With r²SCAN ΔSCF on r²SCAN+rVV10 geometries, we obtain for a surface Pt atom (bonded to 3 Pt, and to 2 C and Al of the adsorbate; 1.8 Å above the adsorbate-free surface's top heavy atom) beside the adsorbed product of the step AlMe2* → AlMe* + Me* (earlier: AlMe3 monomer dissociates at its bond to Me) on Pt(111) (clean surface) (adsorbed at a surface density of 0.94 × 10¹⁴ per cm²) (remark: its lab check passed, but had no case like this; one Me had left the Al atom beforehand, which the equation doesn't show; the program warned about the relaxation's electronic state; the product may have lower forms) a Pt 4f7/2 binding energy (referenced to the Fermi level, calibrated to one measured line) of 71.63 eV, a platinum 4f7/2 core-electron binding energy shift (ΔCEBE) from the same level in the substrate of 0.57 eV, a Pt 4f7/2 CLS in the initial-state approximation, relative to the substrate peak of -0.30 eV and a final-state (screening) contribution to the Pt 4f7/2 binding energy shift from the substrate line of 0.87 eV.